Computed values

With PBEsol ΔSCF on r2SCAN+rVV10 geometries, we obtain for a surface Si atom (bonded to 3 Si, and to C of the adsorbate; level with the adsorbate-free surface's top heavy atom) beside reacted CH2 (turned into CH3 (with H from the slab, on Si)) on 2×1-reconstructed Si(100) slab with both atoms of every dimer singly H-terminated (0.85 nm⁻² coverage) (remark: other products may be lower) a Si 2p3/2 core-level binding energy (CLBE, from the surface's pre-adsorption vacuum level, aligned to one measured peak) of 104.25 eV and a Si 2p3/2 BE shift from the substrate signal of 0.26 eV.
Calculations on a surface Si atom (bonded to 2 O and 2 C; 1.8 Å below the surface's top heavy atom) of amorphous SiO<sub>2</sub> surface with Si-CH<sub>3</sub> species at an areal density of 4.1 nm⁻² with HSE06 ΔSCF on r2SCAN+rVV10 geometries (remark: its lab check passed, but had no case like this; one small patch, and a learned potential made the glass) yield a Si 2p3/2 XPS binding energy on the vacuum scale with single-line experimental calibration of 106.67 eV and a Si 2p3/2 BE shift from the substrate signal of -1.43 eV.